Simulation summary

Crystal, Space group, Method, Volume [Å³/atom]
Cr5Al, C2/m, r²SCAN, 12